First-principles data

MgS2 (magnesium sulfide) [R-3m], (11-20) face, thickness t = 10.0 Å | r²SCAN+D4 (remark: doubtful: it includes the strain energy of another functional's geometry) | surface energy: 0.78 J/m²